| Formula | Space group | Case | Method | Remark | Result |
|---|---|---|---|---|---|
| Mg2Ga | P63/mmc | - | v2-sregTM | - | electronic density of states near the Fermi level (within about 0.2 eV) 0.372 states/eV per atom |
| Pd3Cu7 | C2/m | (100)-oriented surface, t_film = 12.9 Å | HISS | - | electronic density of states near the Fermi level (within about 0.2 eV) 0.214 states/eV per atom |
| RuCo2PtAl4 | R-3m | (11-20)-oriented surface, t_film = 10.3 Å | r2SCAN meta-GGA | doubtful | electronic density of states near the Fermi level (within about 0.2 eV) 0.476 states/eV per atom |
| Cr5Al | P4/mmm | (101) surface, 10.9 Å film | BLYP | doubtful | electronic density of states near the Fermi level (within about 0.2 eV) 0.891 states/eV per atom; DOS spin polarization near EF 6.25 %; maximum local spin moment 3.803 μB |
| Mg2LaPt | Cmcm | (010)-oriented surface, t_film = 15.5 Å | r2SCAN meta-GGA | - | electronic density of states near the Fermi level (within about 0.2 eV) 0.593 states/eV per atom |
| Pd2AuSn4 | R-3m | (10-11)-oriented surface, t_film = 3.7 Å | DFT (PBEsol) | - | electronic density of states near the Fermi level (within about 0.2 eV) 0.704 states/eV per atom |
| ZrPtSe2Te2 | Cm | - | r2SCAN+D3(BJ) | - | electronic density of states near the Fermi level (within about 0.2 eV) 0.170 states/eV per atom |
| Fe5Ni6Ge | Immm | (001)-oriented surface, t_film = 15.7 Å | DFT (PBEsol) | - | electronic density of states near the Fermi level (within about 0.2 eV) 0.806 states/eV per atom; maximum local spin moment 2.975 μB |